According to r2SCAN+rVV10, Y8Si3Te4S (R-3m, #166) has a N(EF) including spin-orbit coupling of 0.28 per eV per atom.
According to r2SCAN, Ni5Au (Cmmm) has a N(EF) including spin-orbit coupling of 1.37 per eV per atom.
At the r2SCAN level, the barium platinum gallium germanide Ba2Pt4Ga3Ge (P-4m2, #115) shows a N(EF) including spin-orbit coupling of 0.55 per eV per atom.
According to r2SCAN, Cu3Sn intermetallic (I4/mmm, #139) has a N(EF) including spin-orbit coupling of 0.22 per eV per atom.
At the r2SCAN level, Ba9PdPt3 intermetallic (P21/m, #11) shows a N(EF) including spin-orbit coupling of 0.66 per eV per atom.
At the r2SCAN level, PtAu5Zn8 (I-4) shows a N(EF) including spin-orbit coupling of 0.29 per eV per atom.
According to r2SCAN, Sr2Zr2Sb2OF2 (I4/mmm, #139) has a N(EF) including spin-orbit coupling of 0.11 per eV per atom.
At the r2SCAN level, Mg14MnSn intermetallic (Amm2, #38) shows a N(EF) including spin-orbit coupling of 0.37 per eV per atom.
According to r2SCAN, YbRe2 intermetallic (P63/mmc, #194) has a N(EF) including spin-orbit coupling of 1.84 per eV per atom.
At the r2SCAN level, the yttrium tin germanide Y8SnGe5 (I-4, #82) shows a N(EF) including spin-orbit coupling of 0.06 per eV per atom.
At the r2SCAN level, Zr4NiBi2 (I4/mcm) shows a N(EF) including spin-orbit coupling of 0.88 per eV per atom.
At the r2SCAN level, the cerium titanium tantalum nitride Ce2TiTaN5 (Cmc21, #36) shows a N(EF) including spin-orbit coupling of 0.52 per eV per atom.
At the r2SCAN level, Sc5Pt intermetallic (C2/m, #12) shows a N(EF) including spin-orbit coupling of 0.80 per eV per atom and a cohesive energy with SOC of 4.63 eV per atom.
According to r2SCAN, the strontium tin ruthenium oxide Sr2SnRuO6 (Fm-3m, #225) has a N(EF) including spin-orbit coupling of 0.09 per eV per atom.
At the r2SCAN level, the calcium gold nitride Ca12Au5N2 (C2/m, #12) shows a N(EF) including spin-orbit coupling of 0.35 per eV per atom.
According to r2SCAN, BaMg4AuZn2 intermetallic (R-3m, #166) has a N(EF) including spin-orbit coupling of 0.45 per eV per atom.
At the r2SCAN+rVV10 level, the potassium iridium chloride KIrCl6 (F-43m, #216) shows a N(EF) including spin-orbit coupling of 0.36 per eV per atom and a cohesive energy with SOC of 2.97 eV per atom.
According to r2SCAN, Hf2ZrNi2Rh2As4 (Pm) has a N(EF) including spin-orbit coupling of 0.63 per eV per atom.
At the r2SCAN level, Sc2IrSn intermetallic (P4/mmm, #123) shows a N(EF) including spin-orbit coupling of 0.57 per eV per atom.
According to r2SCAN, filled skutterudite Co4InSb12 has a N(EF) including spin-orbit coupling of 0.40 per eV per atom.
At the r2SCAN+U+rVV10 level, the cesium thallium manganese bromide Cs3TlMn2Br9 (P-3m1, #164) shows a N(EF) including spin-orbit coupling of 0.16 per eV per atom.
At the r2SCAN level, kagome Fe3Sn2 (R-3m, #166) shows a N(EF) including spin-orbit coupling of 0.54 per eV per atom.
At the r2SCAN level, Ti5RhPt2 intermetallic (P-4m2, #115) shows a N(EF) including spin-orbit coupling of 0.66 per eV per atom and a cohesive energy with SOC of 5.67 eV per atom.
At the r2SCAN level, La2Ir4CuSb3 (P-4m2) shows a N(EF) including spin-orbit coupling of 0.35 per eV per atom.